First-principles data

Sn(CH3O)3(CH3) + CH3OH → Sn(CH3O)4 + CH4 (gas-phase protonolysis) by ωB97M-V//ωB97X-D3(BJ) (remark: this method missed its lab check on activation energies) => enthalpy barrier at 298 K with respect to the free reactants on the singlet potential energy surface 121.0 kJ/mol
Y atom at the [1-210]-axis symmetric tilt grain boundary on the (10-12) plane of hcp Ru, areal solute density 1/0.69 nm⁻² by DFT (PBEsol) (remark: only its sign in r2SCAN was checked against measurements) => Rice-Wang change in work of separation per solute atom, solute left in its as-cleaved position (negative if embrittling) -1.01 eV
aminated monoclinic HfO2(001), with 3.8 bridging NH2 and 3.8 bridging OH per nm², C atom (in C4F5; bonded to 2 C and F) of reacted hexafluorobutadiene (split into C4F5 (on O) and F (on Hf)), coverage 0.95 per nm² by HSE06 ΔSCF on r2SCAN+rVV10 geometries (remark: its lab check passed, but had no case like this; the surface is metastable, as it has a lower form; other products may be lower) => C 1s binding energy (referenced to the vacuum level of the adsorbate-free surface, calibrated to one measured line) 292.02 eV
reaction WH2Cp2(g) + 4/3 (CH3)2NNH2(g) → W(s) + 2 cyclo[CH2CH2CH2CHCH](g) + 4/3 CH3NCH2(g) + 2/3 N2(g) by RPBE//rev-vdW-DF2 (remark: this method missed its lab check, putting depositions too far uphill) => ΔE_rxn (electronic) -2.48 eV, ΔrG at 200 °C, pi = 1 bar for every gas -3.88 eV, ΔrG at 300 °C, pi = 1 bar for every gas -4.16 eV, ΔrG at 400 °C, pi = 1 bar for every gas -4.45 eV
AlH(CH3)2* dissociation to AlH(CH3)* and CH3* on the Al-terminated RuAl(100) surface at a precoverage of 22.3 Ru nm⁻², 1.07 nm² surface supercell by harmonic transition-state theory on RPBE//rev-vdW-DF2 (remark: a bond is so stretched that an adsorbate may be little more than its pieces; the program warned about an electronic state; the surface itself rearranges; the layer rearranges into a lower form than its reference; the layer has a lower arrangement that the search missed; the layer is metastable; further bonds break past the saddle) => base-10 logarithm of the per-site reverse rate constant in s⁻¹ at 300 °C and unit coverages 7.8
amorphous gallium zinc oxide with an atomic Ga:Zn ratio of 2:1, O atom (neighbours Ga at 1.97 Å (which has 4 O), Zn at 1.97 Å (4 O), Zn at 2.10 Å (4 O), Zn at 2.11 Å (4 O); 3.89 Å from the defect) at an O vacancy (charge 0; the missing O was bonded to 3 Ga; nearest metals Ga at 1.6 Å, Ga at 1.7 Å, Zn at 3.4 Å, Zn at 3.4 Å and Ga at 3.5 Å), broadening width 1 eV, energies corrected to reproduce the experimental peak in ZnO by r2SCAN with half a core hole (remark: such values missed their lab check; a learned potential made the glass; includes a lasting rearrangement of the glass) => X-ray absorption onset E_onset at the O K edge (0.25 Mb criterion) 532.43 eV, O K-edge XAS centroid (528–548 eV) 538.68 eV, 1st peak energy in O K-XANES (of 3 peaks) 534.8 eV, O K-edge photoabsorption peak location (no. 2 of 3) 539.6 eV, O K-edge XANES peak position (peak 3 of 3) 545.3 eV
c-C(CH3)(SiH3)CHCHCHCH adsorbed on HfSi(210) with Si termination (cell axes b < c < a) by r2SCAN+rVV10//rev-vdW-DF2 (remark: the same calculation in rev-vdW-DF2 missed its lab check) => adsorption energy (negative values indicate binding) -2.12 eV, formation energy relative to CH4(g), SiH4(g) and H2(g) 5.36 eV
Sc-O bond breaking by H3PO4(aq) in Sc2O3 modeled as a ScF2(H2O)-OSc(OH)2(H2O) cluster, explicit solvation by 3 extra H2O, etchant conc. 1 M, alternate mechanism to the lowest found, via initial addition of the new ligand to the metal by ωB97M-V/C-PCM//B3LYP-D4 (remark: this method missed its lab check; the metal has fewer neighbors than in many solids, so may react far more easily than its film; the metal may hold too few waters; ωB97M-V's barriers on metals are below measured ones; forms with a further bridge, which can be much lower, were left out) => activation free energy at 25 °C (largest rise from the reactants or any earlier minimum) 57.2 kJ/mol
a-InGaZnO (In:Ga:Zn = 1:3:6), O atom (bonded to 1 In and 3 Zn; 2.70 Å from the defect) at an O vacancy (charge 0; the missing O was bonded to 3 In and 1 Zn; nearest metals In at 2.0 Å, Zn at 2.4 Å, In at 2.5 Å, In at 2.5 Å and In at 3.0 Å) by r2SCAN meta-GGA (remark: not checked against measurements; a learned potential made the glass; it may ionize in a larger cell; with the core hole its sign may differ) => initial-state ΔBE(O 1s) vs. the O mean in the defect-free film 0.57 eV, O 1s BE shift (initial state only, same atom, defective minus pristine) 0.29 eV
F⁻ attack on SiF3-CH2CH2SiH3 (a cluster representing SiC or SiCO) with Si–C cleavage in water, microsolvated by 3 extra waters, 1 mol/L etchant, associative route by DLPNO-CCSD(T)/CBS//B3LYP-D4 plus ωB97M-V/SMD solvation (remark: this method missed its lab check; the change with temperature is unreliable) => common logarithm of the transition-state theory (TST) rate per bond per second in 1 molar etchant at 80 °C -8.3
adsorbate-free Si(100) with buckled Si-Si dimers in a p(2×2) arrangement, C atom (in C8H21N2Si; bonded to 3 C and N; C-C 1.52 to 1.53 Å, C-N 1.53 Å) of reacted SiH2(NHtBu)2 (split into C8H21N2Si (on Si) and H (on Si)), areal coverage of 0.42 per square nanometer by r2SCAN ΔSCF on r2SCAN+rVV10 geometries (remark: not checked against measurements; other products may be lower) => core-level C 1s binding-energy shift (relative to C bonded to N and 3 C in gaseous SiH2(NHtBu)2) 0.20 eV, initial-state part of the C 1s shift (relative to C bonded to N and 3 C in gaseous SiH2(NHtBu)2) 1.77 eV, final-state (screening) part of the C 1s shift (relative to C bonded to N and 3 C in gaseous SiH2(NHtBu)2) -1.57 eV
(-111)-oriented monoclinic ZrO2 after surface hydroxylation (4.5 × 10¹⁴ OH/cm² in bridging sites), surface Zr atom (bonded to 6 O, and to O of the adsorbate; 1.2 Å below the adsorbate-free surface's top heavy atom) beside intact adsorbed SiMe3(OMe), areal coverage of 0.75 per square nanometer by HSE06 ΔSCF on r2SCAN+rVV10 geometries (remark: its lab check passed, but had no case like this; a bond of the surface opens; less sure for a transition metal in a compound) => Zr 3d5/2 chemical shift referenced to the substrate's own Zr 3d5/2 line 0.38 eV